{"formula": "(110)-oriented TaRuAs surface", "sg": "F4̄3m", "case": "TaRuAs termination above TaRuAs", "xc": "r2SCAN meta-GGA", "direction-averaged surface stress (tensile positive) [N/m]": 2.7}